At the DFT-LDA level, P_C in V2CN (P4/mmm) (1 out of 8) shows an electronic density of states near the Fermi level (within about 0.4 eV) of 0.671 states/eV per atom.
At the GGA-PBEsol level, CuIn5Se8 (F-43m) (remark: doubtful: the average over energy may be far from the value at the Fermi level itself, and can even change the other way) shows an electronic density of states near the Fermi level (within about 0.4 eV) of 0.270 states/eV per atom.
At the GGA-PBE level, Cd_Sb (site 4 of 4) in BaCaSb4 (Pm) (1 out of 16) shows an electronic density of states near the Fermi level (within about 0.4 eV) of 0.315 states/eV per atom.
According to GGA-PBEsol, TiAl (C2/m) has an electronic density of states near the Fermi level (within about 0.4 eV) of 0.666 states/eV per atom.
According to r²SCAN, WMoN2 (Pmm2) has an electronic density of states near the Fermi level (within about 0.4 eV) of 0.524 states/eV per atom.
At the TPSS level, tetragonal GeAs shows an electronic density of states near the Fermi level (within about 0.4 eV) of 0.313 states/eV per atom.
According to rev-vdW-DF2, V_Se^0 (site 1 of 2) in GeSSe (P3m1) (24 atoms/cell) has an electronic density of states near the Fermi level (within about 0.4 eV) of 0.250 states/eV per atom.
According to GGA-PBE, Zr_Y (10-fold site) in Y5Ir3 (P4/ncc) (1 out of 20) has an electronic density of states near the Fermi level (within about 0.4 eV) of 0.703 states/eV per atom.
According to GGA-PBEsol, H_i^0 in PbSiGe2 (P1) (32 atoms/cell) (remark: doubtful) has an electronic density of states near the Fermi level (within about 0.4 eV) of 0.151 states/eV per atom.
According to TPSS, Si4GeC3 (P-43m) (remark: doubtful) has an electronic density of states near the Fermi level (within about 0.4 eV) of 0.115 states/eV per atom.
At the vdW-DF-cx level, Al_Cu^0 in CuAl3 (C2/m) (48 atoms/cell) shows an electronic density of states near the Fermi level (within about 0.4 eV) of 0.331 states/eV per atom.
At the rSCAN level, AuAg9InBi (Amm2) shows an electronic density of states near the Fermi level (within about 0.4 eV) of 0.270 states/eV per atom.
At the GGA-PBEsol level, N substituting for O (next to 1 Cr and 2 Nb) in CrNbO4 (I-4m2) (12.5% N) shows an electronic density of states near the Fermi level (within about 0.4 eV) of 0.358 states/eV per atom, a spin polarisation near the Fermi level of 98.51 %, a total spin magnetic moment of the cell of 5 μ_B and a maximum local spin moment of 2.414 μ_B.
According to GGA-PBEsol, Y_Eu in cubic EuF2 (25% Y-doped) has an electronic density of states near the Fermi level (within about 0.4 eV) of 0.299 states/eV per atom, a spin polarisation near the Fermi level of 69.64 %, a total spin magnetic moment of the cell of 21.86 μ_B and a maximum local spin moment of 6.729 μ_B.
According to GGA-PBE, W_Hf in HfTiSi4 (F222) (1 out of 6) has an electronic density of states near the Fermi level (within about 0.4 eV) of 0.318 states/eV per atom.
At the PBE+D3(BJ) level, Sc_W in NbWSe4 (P-6m2) (1 out of 4) (remark: doubtful) shows an electronic density of states near the Fermi level (within about 0.4 eV) of 0.638 states/eV per atom.
At the GGA-PBEsol level, Zn_Pt (site 2 of 2) in Pt2GeSi (P21/m) (6.25% Zn-doped) shows an electronic density of states near the Fermi level (within about 0.4 eV) of 0.288 states/eV per atom.
According to GGA-PBEsol, Hf2CN (P4/mmm) has an electronic density of states near the Fermi level (within about 0.4 eV) of 0.207 states/eV per atom.
According to GGA-PBE, ε-Ag3Sn has an electronic density of states near the Fermi level (within about 0.4 eV) of 0.264 states/eV per atom.
According to GGA-PBE, H_i^0 in LaIn3 (Pm-3m) (32 atoms/cell) has an electronic density of states near the Fermi level (within about 0.4 eV) of 0.474 states/eV per atom.
At the PW91 level, CaZn2AsBi (P3m1) shows an electronic density of states near the Fermi level (within about 0.4 eV) of 0.101 states/eV per atom.
According to GGA-PBE, Ti2TaPd3SiGe2 (Pm) has an electronic density of states near the Fermi level (within about 0.4 eV) of 0.586 states/eV per atom.
At the GGA-PBEsol level, In substituting for Si (10-fold site) in TiTaSi4 (F222) (1 in 24) shows an electronic density of states near the Fermi level (within about 0.4 eV) of 0.273 states/eV per atom.
At the rev-vdW-DF2 level, Bi_Ta (3-fold site) in Ta2NbN3 (P-6) (25% Bi-doped) shows an electronic density of states near the Fermi level (within about 0.4 eV) of 0.251 states/eV per atom.
According to optB88-vdW, Al_Si (next to 2 Ge, 1 Ir and 5 Ni) in IrNi3GeSi3 (Pm) (1 out of 12) has an electronic density of states near the Fermi level (within about 0.4 eV) of 0.290 states/eV per atom.
According to DFT-LDA, VTa2NbC4 (Pmm2) has an electronic density of states near the Fermi level (within about 0.4 eV) of 0.430 states/eV per atom.
According to GGA-PBE, Hf4ZrN5 (Immm) has an electronic density of states near the Fermi level (within about 0.4 eV) of 0.304 states/eV per atom.
According to optB86b-vdW, NbMoWS6 (P1) (remark: doubtful) has an electronic density of states near the Fermi level (within about 0.4 eV) of 0.323 states/eV per atom.
According to r2SCAN+SOC, In_Li (next to 4 Ag and 4 Li) in Li4Ag2PbBi (R3m) (1 out of 16) has an electronic density of states near the Fermi level (within about 0.4 eV) of 0.174 states/eV per atom.
According to TPSS, Hf2CSn MAX phase (P63/mmc) (remark: doubtful) has an electronic density of states near the Fermi level (within about 0.4 eV) of 0.314 states/eV per atom.
According to GGA-PBE, Mg3As2P4 (P-43m) has an electronic density of states near the Fermi level (within about 0.4 eV) of 0.279 states/eV per atom.
According to rev-vdW-DF2, V_Mo^0 (site 1 of 3) in NbMo3S7Se (P3m1) (36 atoms/cell) has an electronic density of states near the Fermi level (within about 0.4 eV) of 0.372 states/eV per atom.